Calculated properties

Task: estimate the DFT-r2SCAN result for a neutral Pt vacancy (site 2 of 2) in TiSnPt2S8 (P3m1) (36-atom cell).
Answer: calculated gap between filled and empty levels 0.000 eV

Q: What does DFT-PBEsol give for a neutral gallium-site vacancy (site 4 of 5) in Ga5Al3As8 (P1) (32-atom cell)?
A: The calculated gap between filled and empty levels is 0.000 eV.